Simulation summary

formula; space group; case; method; remark; highest-frequency Γ mode without LO–TO splitting [1/cm]
In3BP3As; Amm2; -; PET-OMat-S (machine-learned potential); without LO-TO splitting; 570
KCuF6; R-3; -; PBEsol; without LO-TO splitting; 632
Sr2Nb3O8; C2/m; -; MACE-MPA-0 (machine-learned potential); without LO-TO splitting; 614
C6H6N2O2Te; P-1; at 1.5 GPa; rVV10; without LO-TO splitting; 3332
TiPtAg2; P21/m; -; PET-OMat-S (machine-learned potential); without LO-TO splitting; 229
Au3Cu7; C2/m; -; PET-MAD-S 1.6 (machine-learned potential); without LO-TO splitting; 208
In3Ga4P4As3; R3m; -; SevenNet-l3i5 (machine-learned potential); without LO-TO splitting; 341
Mn2CoPd3; Cmmm; -; SevenNet-l3i5 (machine-learned potential); without LO-TO splitting; 206